| compound | symmetry | case | method | result |
|---|---|---|---|---|
| lautite (CuAsS) | Pnma | neutral native S interstitial, 24 atoms per supercell | DFT-r2SCAN | density of states within about 0.4 eV of the Fermi energy 0.062 states/eV per atom |
| Al1 Ga2 Sb3 | P3m1 | (11-20) surface plane, slab thickness = 4.4 Å | DFT-r2SCAN | average nearest-neighbor distance ⟨d_NN⟩ 2.610 angstrom; height difference between the highest and lowest nuclei in the film 2.763 angstrom; shortest interatomic contact 2.603 angstrom |